We ran r2SCAN on Li2CaThTe4 (space group P2/m) and found that its lattice constant a is 7.507 Å, its lattice constant b is 4.489 Å, its lattice constant c is 7.675 Å, its density is 5.415 g/cm³, its mean distance to the nearest neighbour is 3.076 Å and its β of the conventional cell is 109.3 °. We ran r2SCAN on Ru7Rh (space group Cmm2) and found that its lattice constant a is 5.406 Å, its lattice constant b is 8.539 Å, its lattice constant c is 4.683 Å, its density is 12.45 g/cm³ and its mean distance to the nearest neighbour is 2.638 Å.